Simulation summary

Within DFT-r2SCAN, La2Na3S6U (C2/m) is found to have a ⟨V_Bader⟩(Na) of 9.8 Å^3, a ⟨V_Bader⟩(La) of 21.1 Å^3, a ⟨V_Bader⟩(U) of 21.6 Å^3 and a ⟨V_Bader⟩(S) of 34.7 Å^3.
Within DFT-r2SCAN, MgOY3 (Pm-3m) is found to have a ⟨V_Bader⟩(Y) of 23.6 Å^3, a ⟨V_Bader⟩(Mg) of 28.7 Å^3 and a ⟨V_Bader⟩(O) of 13.5 Å^3.
Within DFT-r2SCAN, F8IK3 (I4/mmm) is found to have a ⟨V_Bader⟩(K) of 18.9 Å^3, a ⟨V_Bader⟩(I) of 11.8 Å^3 and a ⟨V_Bader⟩(F) of 15.2 Å^3.
K3O6Ru2 (R3) was studied in DFT-r2SCAN, where its ⟨V_Bader⟩(K) equals 19.9 Å^3, its ⟨V_Bader⟩(Ru) equals 10.7 Å^3 and its ⟨V_Bader⟩(O) equals 15.4 Å^3.
Al3Ga4Zn4 (P-1) was studied in DFT-r2SCAN, where its ⟨V_Bader⟩(Zn) equals 16.9 Å^3, its ⟨V_Bader⟩(Ga) equals 18.4 Å^3 and its ⟨V_Bader⟩(Al) equals 13.4 Å^3.
CuFe2Rh (P4/mmm) was studied in DFT-r2SCAN, where its ⟨V_Bader⟩(Fe) equals 11.0 Å^3, its ⟨V_Bader⟩(Rh) equals 16.4 Å^3 and its ⟨V_Bader⟩(Cu) equals 11.7 Å^3.
Within r2SCAN+rVV10, C19H12F5NO2S (P-1) is found to have a ⟨V_Bader⟩(C) of 9.9 Å^3, a ⟨V_Bader⟩(H) of 6.2 Å^3, a ⟨V_Bader⟩(O) of 18.0 Å^3, a ⟨V_Bader⟩(N) of 13.8 Å^3, a ⟨V_Bader⟩(S) of 5.7 Å^3 and a ⟨V_Bader⟩(F) of 15.5 Å^3.
PbSe4ThTl2 (P2/m) was studied in r2SCAN+rVV10, where its ⟨V_Bader⟩(Tl) equals 31.7 Å^3, its ⟨V_Bader⟩(Pb) equals 25.7 Å^3, its ⟨V_Bader⟩(Th) equals 22.5 Å^3 and its ⟨V_Bader⟩(Se) equals 34.0 Å^3.
Sc7Ir2Se2 (Imm2) was studied in DFT-r2SCAN, where its ⟨V_Bader⟩(Sc) equals 12.9 Å^3, its ⟨V_Bader⟩(Ir) equals 37.1 Å^3 and its ⟨V_Bader⟩(Se) equals 29.5 Å^3.
Within DFT-r2SCAN, Ca3Mg9Zn2 (Immm) is found to have a ⟨V_Bader⟩(Ca) of 16.9 Å^3, a ⟨V_Bader⟩(Mg) of 23.3 Å^3 and a ⟨V_Bader⟩(Zn) of 45.1 Å^3.
Within DFT-r2SCAN, Cu2PtSi (Immm) is found to have a ⟨V_Bader⟩(Cu) of 10.7 Å^3, a ⟨V_Bader⟩(Pt) of 18.2 Å^3 and a ⟨V_Bader⟩(Si) of 11.0 Å^3.
ordered Ba0.5Sr0.5Mg5 (Pmmm) was studied in DFT-r2SCAN, where its ⟨V_Bader⟩(Ba) equals 32.9 Å^3, its ⟨V_Bader⟩(Sr) equals 24.5 Å^3 and its ⟨V_Bader⟩(Mg) equals 28.5 Å^3.
Within DFT-r2SCAN, MoV3W6 (P-1) is found to have a ⟨V_Bader⟩(V) of 10.9 Å^3, a ⟨V_Bader⟩(W) of 17.2 Å^3 and a ⟨V_Bader⟩(Mo) of 15.2 Å^3.
NdEr3S6 (P21/m) was studied in DFT-r2SCAN, where its ⟨V_Bader⟩(Nd) equals 18.7 Å^3, its ⟨V_Bader⟩(Er) equals 14.8 Å^3 and its ⟨V_Bader⟩(S) equals 28.1 Å^3.
Ge2PdSc6 (P-62m) was studied in DFT-r2SCAN, where its ⟨V_Bader⟩(Sc) equals 13.6 Å^3, its ⟨V_Bader⟩(Pd) equals 37.1 Å^3 and its ⟨V_Bader⟩(Ge) equals 34.2 Å^3.
AgAlF6Fr2 (Fm-3m) was studied in DFT-r2SCAN, where its ⟨V_Bader⟩(Fr) equals 33.3 Å^3, its ⟨V_Bader⟩(Ag) equals 19.9 Å^3, its ⟨V_Bader⟩(Al) equals 3.1 Å^3 and its ⟨V_Bader⟩(F) equals 13.6 Å^3.